Simulation summary

alpha-Si₃N₄, (0001) plane strained biaxially by +1%; DFT-PBE; mean in-plane stress (negative in compression): 4.639 GPa
Al3NSb2 (P3m1), -3.6% biaxial strain in the (0001) plane, other dimensions held; DFT-PBE; mean in-plane stress (negative in compression): -4.098 GPa
copper oxide (Cu₂O) (Pn3̄m), (001) plane strained biaxially by +2.4%; RPBE (remark: doubtful); mean in-plane stress (negative in compression): 1.378 GPa
gallium aluminum arsenide (Ga₂AlAs₃) (Imm2), (001) plane strained biaxially by -2%; DFT-PBEsol; mean in-plane stress (negative in compression): -2.408 GPa
ordered HfSn₀.₅Si₀.₅O₄ (I4̄m2), +2% biaxial strain parallel to (100), zero out-of-plane strain; DFT-PBE; mean in-plane stress (negative in compression): 7.586 GPa
BaCa3O4 (C2/m), -2.25% biaxial strain in the (010) plane, other dimensions held; DFT-PBEsol; mean in-plane stress (negative in compression): -5.640 GPa
potassium gadolinium iridium selenide (KGdIr₂Se₆) (P4/mmm), (001) plane strained biaxially by +2.4%; PET-OMat-S (machine-learned potential); mean in-plane stress (negative in compression): 2.201 GPa
CoNiAl₂ intermetallic (P4/mmm), (110) plane strained biaxially by -2.4%; DFT-PBE (remark: doubtful); mean in-plane stress (negative in compression): -1.373 GPa
TaCo₂ intermetallic (Fd3̄m), (111) plane strained biaxially by -1%; DFT-PBEsol (remark: doubtful); mean in-plane stress (negative in compression): -5.651 GPa
ZrCuHg₂ intermetallic (F4̄3m), (001) plane strained biaxially by +1%; DFT-PBEsol (remark: doubtful); mean in-plane stress (negative in compression): 0.652 GPa
ScTiCu₂ intermetallic (P4/mmm), (001) plane strained biaxially by -3.6%; PBE+D2 (remark: doubtful); mean in-plane stress (negative in compression): -5.622 GPa
Sn₂Si₄C₃Ge₃ (P3m1), (0001) plane strained biaxially by +1.2%; rev-vdW-DF2 (remark: doubtful); mean in-plane stress (negative in compression): 1.959 GPa